Crystal	Symmetry	expt.	Method	Remark	Formation energy per atom [eV per atom]
Hg$_{4}$ZnSe$_{5}$	R3m, rhombohedral	-	BLYP	-	-0.42
ZrSiO4	P-4m2	ZrSiO4 (phase not stated): formation enthalpy = -2033.4 kJ/mol, or -3.5125 eV/atom (298 K)	PBEsol	-	-2.69
Au$_{2}$Cu$_{2}$In$_{3}$Sn	Pmm2, orthorhombic	-	PBE	-	-0.09
Cu2TeSe	P-6m2	-	revTPSS	doubtful: it includes the strain energy of another functional's geometry	0.02
NiCu$_{4}$	R$\bar{3}$m, rhombohedral	-	PBEsol	-	0.00
MgAl$_{2}$S$_{2}$Se$_{2}$	C2, monoclinic	-	PBEsol	-	-1.07
HfSiC$_{2}$	R3m, rhombohedral	-	PBE	-	-0.06
B$_{3}$AlN$_{2}$Sb$_{2}$	P3m1, trigonal	-	PBE	-	0.24